Simulation summary

| Formula | Space group | Case | Functional | Remark | Result |
|---|---|---|---|---|---|
| Ca8Y | I4/mmm | (001) surface, 10.9 Å film | DFT-LDA | doubtful | density of states N(E) averaged over approximately E$_F$ ± 0.2 eV 1.444 states/eV per atom |
| Hf3Sn2S5Se5 | P3m1 | Cr substituting for Sn (site 2 of 2), 1 in 6 | r²SCAN+rVV10 | doubtful: the moment doesn't fit the electron count, so bands are partly filled on this k-mesh | M$_{tot}$ per cell 2.262 μ_B; highest spin moment of any atom 2.809 μ_B |